| Compound | Symmetry | System | Functional | Remark | Electron effective mass [m₀] |
|---|---|---|---|---|---|
| Li4BaSrO4 | C2/m, no. 12 | - | r²SCAN | doubtful | 0.87 |
| Ba3Sr3Bi2SbCl3 | Cm | - | r²SCAN | doubtful | 0.45 |
| Cs2BeO2 | C2/m, no. 12 | - | LDA | - | 0.39 |
| CsHg2InSe4 | I222, no. 23 | - | r²SCAN | - | 0.30 |
| Ba2ZnAsSb | P21/m, no. 11 | - | N12 | doubtful | 0.27 |
| KRb3Cd2Cl4Br4 | Amm2 | - | MS1 | - | 0.49 |
| Sc2O2ClBr | Pmm2, no. 25 | free-standing 2D crystal, 1 layer thick | r2SCAN+D3(BJ)-ATM | - | 1.17 |
| Pd2GeO6 | C2/m, no. 12 | free-standing 2D crystal, layer count 3 | HSEsol | - | 0.96 |
| KAg3ZrSeS3 | R3m, no. 160 | - | r²SCAN | - | 0.32 |
| Zn3AsPO8 | P1, no. 1 | - | PBEsol | - | 0.38 |
| Rb2PdH4 | I4/mmm, no. 139 | - | PBEsol | - | 0.83 |
| Ba3SrSn2O8 | Amm2, no. 38 | - | r2SCAN-L | - | 0.39 |